Calculated properties

- the reaction Ru(MeCp)2* → Ru(cyclo[C(CH2)CHCHCHCH])(MeCp)* + H* on Ru(0001) precovered with 7.5 O per nm², 1.59 nm² cell: harmonic transition-state theory on RPBE//rev-vdW-DF2 (remark: the barrier may be too high, as the path starts above the reactants' lowest state; may be too fast, as any rise to the separated fragments isn't counted; the reactant is unbound in this method, so this means little) lg(k_fwd/s⁻¹) at 200 °C 1.6, lg(k_fwd/s⁻¹) at 300 °C 3.5, lg(k_fwd/s⁻¹) at 400 °C 4.9
- fluorine-doped 2H-WSe2 (P63/mmc) at a doping level of 3.2×10²⁰ atoms/cm³ (1% Se-site substitution), bulk layered crystal, periodic array of neutral dopants, at the undoped r2SCAN+rVV10 lattice, a competing form, site symmetry 3m: r2SCAN+rVV10 (remark: not checked against measurements) energy relative to the preferred form with site symmetry m 0.23 eV, average distance from F to its nearest neighbors 2.307 Å, displacement of the F atom from its ideal lattice site 0.33 Å, magnetic moment per dopant atom 0.99 Bohr magnetons
- ordered Hf0.5Zr0.5O2 (space group Pc), vacancy–Sc complex (Vac_O–Sc_Hf), polar orthorhombic phase, Hf and Zr in alternate (001) planes, charge 0, spin 1/2, on the O site with 2 Hf and 1 Zr at a mean 2.11 Å, about C1 symmetry, nucleus: Sc with 6 O at 2.11 to 2.29 Å, part of the defect, 3.91 Å from the atom with the most spin: DD-PBE0 on HSE06 geometries (remark: transition-metal guests' couplings missed their lab check) scandium-45 isotropic hyperfine constant 90.6 MHz, anisotropic hyperfine constant b of ⁴⁵Sc (A∥ = a + 2b) 12.5 MHz
- otherwise clean GaP(001)-2×4 with mixed dimers, reaction AsH3(g) + CH3* → AsH2* + CH4(g) (exchange with a surface group; the molecule's H atom bonds to the surface group's C atom, and the rest of the molecule stays on the surface) at a surface Ga atom, a neighbouring P bears H, 2.36 nm² cell: HSE06-D3(BJ)//r2SCAN+rVV10 (remark: not checked against measurements) reactant adsorption energy (negative if bound) -0.72 eV, net reaction energy including product desorption, from separated reactants to separated products -0.76 eV, reaction energy excluding product desorption (separated reactants to adsorbed products) -0.92 eV, energy needed to release the adsorbed product into the gas phase 0.15 eV
- SiH3CH3 adsorbed on Co/Si-terminated CoSi(100) precovered with 3.2 Me-amd per nm², 1.56 nm² cell, Me-amd: N,N'-dimethylacetamidinate: rev-vdW-DF2 (remark: this method missed its lab check on clean surfaces; it may split as it lands; the layer has a lower arrangement that the search missed; the clean surface's cell may differ in width) adsorption energy penalty vs. the clean surface (positive = weaker binding) 0.66 eV
- Si(110) with adsorbed H covering the rest of the surface, band of the antisymmetric deformation of SiH3 bonded to Ge (mixed with the antisymmetric deformation of SiH3 bonded to Si; 2 modes per cell) at the reacting site after the step Si2H6(g) → SiH3* + SiH3* (at two bonded surface atoms (bare Si and bare Ge)), 1.3 nm² cell: rev-vdW-DF2 (remark: the product may have lower forms) intensity-weighted band center in the harmonic approximation 914 cm⁻¹
- monoclinic ZrO2 (space group P21/c), Sc–Mg complex (Sc_Zr–Mg_Zr), in its lowest form at each charge: hybrid DFT (HSE06) (remark: not checked against measurements) change in defect formation energy at -1.5% volumetric strain under hydrostatic deformation, charge state -1, Fermi level at the VBM -12 meV, change in defect formation energy at +1.5% volumetric strain under hydrostatic deformation, charge state -1, Fermi level at the VBM 48 meV, formation enthalpy change of the defect in charge state -1 with -2% equibiaxial strain in the (001) plane, Fermi energy at the valence-band edge 19 meV, formation enthalpy change of the defect in charge state -1 with +2% equibiaxial strain in the (001) plane, Fermi energy at the valence-band edge -35 meV, change in defect formation energy at -1% strain under uniaxial stress along [100], charge state -1, Fermi level at the VBM 57 meV, change in defect formation energy at +1% strain under uniaxial stress along [100], charge state -1, Fermi level at the VBM -51 meV
- lone H adatom on bare wurtzite ZnO(10-10): transition-state theory on PBEsol with r2SCAN+rVV10's prefactor (remark: the same calculation in r2SCAN+rVV10 missed its lab check on barriers) hopping rate per path in the second easiest direction at 25 °C 4.5e-18 s⁻¹, hopping rate per path in the second easiest direction at 100 °C 6.7e-12 s⁻¹, hopping rate per path in the second easiest direction at 250 °C 7.9e-05 s⁻¹, hopping rate per path in the second easiest direction at 400 °C 0.69 s⁻¹
- gaseous P(OH)(OiPr)2⁺, doublet, cation of: hydroxydiisopropoxyphosphine: ωB97X-D3(BJ) energy of zero-point vibrations 5.833 eV
- defect complex of an oxygen vacancy and an added sulfur atom near the a-Al2O3/a-InGa3Zn2O8 heterointerface, 0.7 Å into the amorphous Al2O3 from interface 1: DFT (r2SCAN) (remark: one site in one model; the passivant doesn't stay bonded at the defect; the defect moves or rebonds away from this site; includes a wider rearrangement of the stack; an unsure charge correction; its depth differs with its charge; the same calculation in HSE06 missed its lab check) (+6/+2) charge transition level above the a-InGa3Zn2O8 VBM 0.76 eV
- gaseous InOI, name: iodooxoindium: G0W0@ωB97X-D3(BJ)//ωB97X-D3(BJ) (remark: not checked against measurements) vertical ionization energy from occupied level 8 (counted from the HOMO, degenerate levels as one) 27.8 eV
- reaction Zr(C2H5)Br3* → ZrBr3* + C2H5* on Al-terminated D0₂₃-ZrAl3(110): r2SCAN+rVV10//rev-vdW-DF2 (remark: the same calculation in rev-vdW-DF2 missed its lab check) Ea from the adsorbed reactant 0.61 eV
- non-crystalline Al3O3N, reaction Al-O + NH3 → Al-NH2 + H-O of one molecule with one Al-O bond, at one 1.98 Å bond picked for a low transition state, with the attacked Al bonded to 4 O and 1 N, and the leaving O to 3 Al at angles of 89° and 138° to the bond: PBE0-D3(BJ) on r2SCAN+rVV10 geometries (remark: barely checked against measurements; a learned potential made the glass; other bonds change too; probably about 0.2 eV too low, to judge by coupled cluster on molecules; the search is unsure in glasses with a metal; the attacked bond doesn't fully break; a higher saddle may lie on the way) transition state energy ETS (referenced to the free gas and pristine glass) 0.79 eV
- surface reaction AlCl3* → AlCl2* + Cl* over θ-CuAl2(101) (Al/Cu termination): RPBE//rev-vdW-DF2 (remark: this method puts whole depositions too far uphill) ΔE of reaction with adsorbates at infinite separation 0.02 eV
- bare Cu(111), Ge atom (bonded to 2 Cl, and to 3 Cu of the surface) of intact adsorbed GeCl2, coverage 1.14 per nm²: r2SCAN ΔSCF on r2SCAN+rVV10 geometries (remark: its lab check passed, but had no case like this; a 3p hole stands in for the 3d one; at best metastable, as a reacted form is lower) BE(Ge 3d5/2) relative to the Fermi edge with single-line experimental calibration 29.70 eV
- amorphous Ga2O3 (a-Ga2O3), O atom (neighbours Ga at 1.81 Å (which has 4 O), Ga at 1.86 Å (5 O), Ga at 2.15 Å (5 O)), defect-free, quenched sample 6: HSE06 ΔSCF on r2SCAN geometries (remark: not checked against measurements; a learned potential made the glass) ΔEB(O 1s) with respect to the pristine-film O average -0.65 eV